Computed values

## diamond cubic silicon, (C<sub>i</sub> + C<sub>i</sub>) complex, charge -1, spin 1/2, about Cs symmetry, nucleus: Si with 2 C at 1.78 to 1.86 Å and 3 Si at 2.32 to 2.48 Å, 1.86 Å from the atom with the most spin, mean of 2 alike
HSE06 hybrid DFT results
remark: the isotropic part lacks core polarization
smallest-magnitude principal value of the ²⁹Si hyperfine tensor: 27.8 MHz
middle principal silicon-29 HFC value by magnitude: 30.3 MHz
largest-magnitude principal value of the ²⁹Si hyperfine tensor: 30.5 MHz